Relaxed structures from a DFT study of these cases:
- an O vacancy with added F near the interface of amorphous HfO2 on amorphous SiO2
- an O vacancy near the interface of amorphous HfO2 on amorphous SiO2

They can include metastable forms and reference structures, such as a clean host or a free molecule. Learned potentials proposed many of the starting structures, and made any amorphous part.

A periodic cell (FHf40O149Si35, charge +1), relaxed in HSE06:
225
Lattice="11 0 0 0 11 0 0 0 24.3671" pbc="T T T"
O 7.036 3.621 0.137
Hf 8.009 7.348 0.134
Si 8.037 2.329 0.206
Hf 3.248 10.722 0.297
O 0.811 8.595 0.5
O 1.146 3.276 0.566
O 7.096 1.175 0.934
Hf 4.316 7.567 0.94
O 9.341 2.782 1.093
Hf 10.587 4.662 1.125
Hf 10.798 10.186 1.242
O 8.705 5.736 1.344
O 6.231 8.047 1.261
O 1.507 0.241 1.383
O 9.025 8.659 1.451
Hf 7.326 10.057 1.537
O 3.933 0.837 1.914
O 3.418 9.259 1.894
O 9.174 0.143 2.03
Hf 2.248 2.166 2.095
O 0.531 5.965 2.33
O 4.259 3.275 2.407
O 3.372 6.686 2.492
Hf 5.693 1.873 2.639
O 7.426 2.901 2.948
O 5.828 10.749 2.895
Hf 7.817 4.896 3.019
O 0.204 9.061 3.003
O 0.324 1.821 3.135
Hf 9.303 1.89 3.136
O 1.929 3.884 3.196
O 9.795 4.144 3.228
Hf 1.63 7.601 3.297
O 5.886 5.427 3.446
O 7.63 9.226 3.392
Hf 3.802 4.917 3.54
Hf 9.361 8.265 3.534
Hf 3.661 10.459 3.534
O 2.585 1.101 3.996
O 8.222 6.626 4.065
Hf 0.369 4.978 4.315
O 8.255 0.577 4.409
O 2.743 8.786 4.499
O 5.455 1.643 4.606
O 10.864 7.045 4.554
O 2.151 6.025 4.672
Hf 6.641 10.204 4.853
Hf 1.079 1.879 5.115
O 4.644 10.237 5.233
O 9.956 2.309 5.251
O 3.934 3.916 5.312
O 7.54 4.408 5.267
Hf 6.511 6.302 5.342
O 6.115 8.264 5.377
O 9.327 8.956 5.483
O 4.495 6.346 5.591
O 1.3 3.813 5.714
O 0.311 0.128 5.868
O 10.144 5.198 6.095
Hf 9.222 0.313 6.166
Hf 4.127 8.415 6.166
Hf 4.489 2.194 6.26
Hf 9.883 7.214 6.429
Hf 8.883 3.631 6.455
Hf 2.801 5.204 6.559
O 2.491 1.637 6.671
O 7.324 10.621 6.716
O 7.902 6.619 6.926
O 8.359 1.826 7.166
O 0.556 7.978 7.208
O 2.805 9.799 7.331
Hf 0.831 9.977 7.446
O 4.923 0.601 7.516
O 5.954 2.903 7.513
O 3.219 7.027 7.535
O 3.438 3.732 7.934
O 5.09 8.784 7.934
O 9.828 10.401 7.923
O 1.28 5.486 7.988
O 0.084 2.973 8.113
Hf 6.785 0.961 8.22
O 5.636 5.76 8.328
Hf 1.901 2.214 8.495
O 8.733 4.184 8.478
O 1.008 0.418 8.905
Hf 7.673 6.05 8.871
Hf 4.036 10.407 8.945
O 9.711 6.567 8.96
Hf 1.783 7.293 8.964
Hf 10.773 4.663 9.117
Hf 5.139 3.923 9.152
Hf 4.836 7.423 9.371
O 3.466 1.403 9.536
O 8.483 1.164 9.62
O 0.483 8.861 9.579
O 6.122 10.487 9.592
O 3.18 8.657 9.666
O 6.933 7.646 9.754
Hf 10.139 10.959 9.874
O 6.089 2.24 9.989
O 3.357 6.136 10.091
F 1.502 3.624 10.167
O 6.887 4.648 10.192
Hf 8.059 3.019 10.36
O 0.813 6.106 10.48
O 9.098 9.338 10.638
O 9.879 3.845 10.833
Hf 10.328 7.65 10.774
O 4.027 3.777 10.922
Hf 7.074 9.372 10.955
O 10.673 1.191 11.314
O 5.135 8.4 11.282
O 3.963 10.697 11.3
Hf 4.258 1.77 11.439
Hf 2.526 5.035 11.54
O 8.878 6.641 11.784
O 7.428 10.907 12.13
Si 4.197 9.378 12.198
O 2.585 2.095 12.431
O 8.236 2.395 12.372
O 0.321 7.861 12.442
Hf 10.345 2.679 12.504
O 5.693 1.787 12.808
O 7.225 8.203 12.943
Si 7.18 1.229 12.985
O 0.832 4.261 12.997
O 2.944 8.718 12.973
O 3.405 5.866 13.094
Si 8.359 7.045 13.235
O 5.225 9.787 13.422
Si 1.935 1.526 13.801
O 2.129 10.943 13.842
O 0.369 1.828 13.936
Si 0.038 7.67 14.003
O 7.734 5.819 14.081
Si 6.17 8.696 14.136
O 9.433 7.794 14.188
O 9.653 4.11 14.304
Si 2.294 9.435 14.295
Si 4.309 6.066 14.417
O 5.35 7.338 14.412
O 7.6 0.957 14.521
Si 0.261 4.648 14.497
O 5.073 4.646 14.638
O 0.434 6.23 14.614
O 0.896 8.789 14.767
O 2.789 2.215 14.97
Si 8.372 4.781 15.147
O 7.108 9.422 15.238
O 3.293 9.347 15.552
O 7.214 3.821 15.748
Si 7.75 10.874 15.705
O 3.482 6.317 15.798
O 0.709 3.994 15.888
Si 5.594 3.921 15.996
O 9.291 10.935 16.222
O 4.95 2.467 16.312
Si 3.392 2.029 16.444
O 9.117 5.509 16.365
O 0.333 1.513 16.863
O 6.923 0.3 17.012
O 3.08 0.547 16.974
Si 3.367 9.972 17.035
Si 0.917 3.012 17.166
O 5.086 4.835 17.247
Si 4.215 6.214 17.248
Si 10.054 0.697 17.446
O 2.515 2.982 17.422
O 5.321 7.363 17.493
O 4.847 9.873 17.566
Si 8.948 5.75 17.957
O 2.447 9.101 18.027
Si 6.213 10.405 18.136
O 9.177 1.83 18.235
O 7.644 6.594 18.213
O 3.107 6.481 18.39
O 0.17 3.512 18.516
O 10.227 6.559 18.48
Si 6.461 7.551 18.621
O 7.025 9.066 18.551
O 10.429 10.604 18.578
O 8.717 4.355 18.717
Si 9.687 3.129 19.07
Si 2.626 7.883 19.086
O 6.003 0.307 19.436
O 1.217 7.621 19.752
Si 10.677 7.244 19.866
O 5.939 7.133 20.096
Si 9.922 10.216 20.07
O 9.865 8.61 20.183
O 3.662 8.342 20.255
O 8.459 10.812 20.38
Si 7.031 0.506 20.65
O 9.64 2.904 20.683
O 7.188 2.089 20.839
O 10.435 6.183 21.072
Si 4.752 7.516 21.131
O 10.957 10.869 21.135
Si 8.342 2.852 21.657
O 3.987 6.22 21.726
O 6.359 10.889 21.962
O 7.787 4.307 22.071
O 5.428 8.437 22.297
O 1.016 7.51 22.538
Si 0.44 0.288 22.606
O 0.992 1.826 22.611
Si 10.644 6.587 22.63
O 5.188 4.156 22.749
O 2.592 4.07 22.801
Si 3.875 5.097 22.909
Si 6.104 9.728 23.017
O 1.742 10.249 22.974
O 8.567 2.038 23.059
O 9.397 7.442 23.143
Si 6.668 4.577 23.221
Si 1.93 2.785 23.544
Si 1.623 8.621 23.497
O 6.727 6.108 23.645
O 10.807 5.357 23.672
O 7.462 9.356 23.839
O 10.421 10.931 23.776
O 3.193 8.559 23.866
O 3.015 1.786 24.224
O 5.166 10.322 24.2
O 3.907 5.888 24.311

A periodic cell (Hf40O150Si35), relaxed in r2SCAN:
225
Lattice="11 0 0 0 11 0 0 0 24.3671" pbc="T T T"
O 7.055 3.656 0.118
Si 8.047 2.359 0.219
Hf 8.014 7.36 0.159
Hf 3.258 10.769 0.312
O 0.828 8.627 0.509
O 1.169 3.302 0.569
O 7.101 1.211 0.946
Hf 4.322 7.602 0.939
O 9.353 2.801 1.107
Hf 10.595 4.672 1.143
O 6.238 8.051 1.248
Hf 10.805 10.238 1.235
O 1.508 0.304 1.346
O 8.695 5.799 1.432
O 9.048 8.71 1.413
Hf 7.315 10.095 1.518
O 3.948 0.878 1.925
O 3.391 9.292 1.909
O 9.173 0.168 2.028
Hf 2.266 2.216 2.125
O 0.564 5.998 2.277
O 4.307 3.324 2.436
O 3.417 6.723 2.498
Hf 5.715 1.915 2.711
O 5.832 10.761 2.912
O 7.45 2.954 2.997
O 0.215 9.132 2.986
O 0.342 1.856 3.132
Hf 9.309 1.91 3.154
O 1.968 3.944 3.168
O 9.841 4.157 3.234
Hf 7.87 4.954 3.164
Hf 1.649 7.664 3.26
O 7.591 9.172 3.33
Hf 9.365 8.29 3.469
Hf 3.854 4.973 3.589
O 5.947 5.436 3.573
Hf 3.694 10.496 3.551
O 2.579 1.11 4.009
O 8.313 6.654 4.243
Hf 0.411 5.02 4.286
O 8.211 0.573 4.378
O 10.908 7.113 4.465
O 2.742 8.819 4.503
O 5.387 1.662 4.638
O 2.164 6.071 4.66
Hf 6.664 10.124 4.857
Hf 1.078 1.866 5.154
O 9.961 2.264 5.246
O 4.677 10.204 5.246
O 3.913 3.901 5.313
O 7.643 4.412 5.403
O 6.137 8.191 5.413
O 9.293 9.053 5.383
Hf 6.509 6.218 5.564
O 4.468 6.321 5.557
O 1.296 3.823 5.674
O 0.283 0.104 5.851
O 10.19 5.259 6.031
Hf 9.185 0.302 6.139
Hf 4.127 8.379 6.14
Hf 4.423 2.195 6.331
Hf 9.867 7.258 6.287
Hf 9.056 3.604 6.559
Hf 2.773 5.181 6.558
O 2.435 1.631 6.711
O 7.287 10.616 6.711
O 8.012 6.736 6.992
O 8.319 1.828 7.143
O 0.489 8.021 7.173
O 2.749 9.736 7.399
O 4.89 0.555 7.525
O 3.212 7.015 7.488
Hf 0.781 10.035 7.472
O 5.891 2.897 7.553
O 3.415 3.713 7.911
O 5.086 8.76 7.907
O 9.754 10.383 7.904
O 10.998 3.04 7.955
O 1.251 5.52 7.954
O 5.781 5.77 8.088
Hf 6.745 0.991 8.218
O 8.715 4.167 8.532
Hf 1.83 2.261 8.611
Hf 1.727 7.358 8.833
O 0.869 0.491 8.913
Hf 7.763 6.057 8.889
Hf 4.031 10.344 8.953
O 9.773 6.506 9.146
Hf 5.083 4.022 9.181
Hf 10.856 4.617 9.205
Hf 4.88 7.351 9.326
O 3.402 1.302 9.509
O 8.443 1.21 9.617
O 0.477 8.924 9.551
O 6.117 10.475 9.609
O 3.202 8.502 9.691
O 6.953 7.628 9.756
O 3.676 5.818 9.922
Hf 10.048 10.959 9.868
O 6.047 2.263 9.986
O 1.447 3.631 10.115
O 6.821 4.72 10.203
Hf 7.99 3.061 10.376
O 1.012 6.242 10.486
O 9.081 9.293 10.631
Hf 10.4 7.681 10.82
O 9.81 3.858 10.884
O 4.041 3.644 10.956
Hf 7.06 9.338 10.965
O 10.618 1.133 11.334
O 5.147 8.307 11.276
O 3.921 10.584 11.253
Hf 4.243 1.679 11.401
Hf 2.516 4.929 11.396
O 8.995 6.639 11.877
O 7.482 10.884 12.115
Si 4.193 9.288 12.172
O 2.563 1.936 12.398
O 8.191 2.394 12.385
Hf 10.324 2.646 12.49
O 0.34 7.982 12.508
O 5.658 1.69 12.798
Si 7.168 1.193 12.969
O 0.829 4.191 12.974
O 3.373 5.806 13.008
O 7.267 8.19 12.959
O 2.973 8.654 13.019
Si 8.421 7.064 13.299
O 5.25 9.755 13.36
Si 1.913 1.456 13.794
O 0.344 1.758 13.926
O 2.141 10.88 13.958
O 7.761 5.847 14.14
Si 0.073 7.679 14.056
Si 6.157 8.652 14.113
O 9.644 4.071 14.291
Si 4.269 6.02 14.324
O 5.325 7.293 14.336
O 9.468 7.831 14.28
Si 2.367 9.366 14.363
O 7.57 0.92 14.516
Si 0.262 4.608 14.455
O 5.061 4.615 14.581
O 0.423 6.189 14.57
O 2.758 2.229 14.931
O 0.997 8.697 14.892
Si 8.383 4.748 15.152
O 7.049 9.378 15.259
O 3.427 9.292 15.588
O 7.202 3.797 15.731
O 3.451 6.294 15.719
Si 7.671 10.846 15.709
O 0.702 3.969 15.862
Si 5.577 3.918 15.953
O 4.925 2.47 16.292
O 9.196 10.905 16.277
Si 3.368 2.021 16.399
O 9.148 5.422 16.395
O 3.074 0.523 16.9
O 0.276 1.492 16.853
O 6.772 0.295 16.966
Si 0.886 2.989 17.14
Si 3.356 9.955 17.062
O 5.079 4.86 17.193
Si 4.202 6.238 17.162
O 2.483 2.941 17.409
O 5.307 7.404 17.386
Si 10.001 0.683 17.461
O 4.739 9.879 17.823
Si 8.915 5.727 17.965
O 2.349 9.093 17.988
O 7.594 6.573 18.138
Si 6.18 10.417 18.171
O 9.133 1.822 18.263
O 3.113 6.505 18.329
O 0.136 3.513 18.483
O 10.172 6.565 18.5
Si 6.435 7.568 18.54
O 7.039 9.076 18.492
O 10.403 10.596 18.591
O 8.68 4.355 18.776
Si 2.593 7.882 19.049
Si 9.67 3.127 19.082
O 6.064 0.336 19.467
O 1.207 7.561 19.74
Si 10.658 7.23 19.882
O 5.896 7.167 20.017
Si 9.935 10.219 20.099
O 3.617 8.365 20.224
O 9.88 8.612 20.221
O 8.478 10.806 20.457
Si 7.064 0.538 20.698
O 9.687 2.905 20.698
O 7.229 2.125 20.849
O 10.422 6.175 21.093
Si 4.734 7.557 21.087
O -0.001 10.892 21.122
Si 8.386 2.88 21.675
O 3.99 6.258 21.709
O 6.352 10.964 22.013
O 7.83 4.342 22.066
O 5.43 8.495 22.233
O 1.019 7.524 22.547
Si 0.456 0.316 22.605
O 1.003 1.858 22.615
Si 10.64 6.602 22.647
O 5.21 4.194 22.717
O 2.605 4.107 22.795
Si 3.893 5.133 22.896
Si 6.107 9.751 23.019
O 1.756 10.277 22.973
O 8.597 2.059 23.073
Si 6.692 4.609 23.204
O 9.402 7.471 23.157
Si 1.954 2.814 23.546
Si 1.634 8.646 23.5
O 6.747 6.147 23.61
O 10.784 5.361 23.681
O 7.47 9.367 23.824
O 10.413 10.95 23.752
O 3.209 8.582 23.853
O 3.062 1.817 24.193
O 5.186 10.31 24.242
O 3.933 5.921 24.301
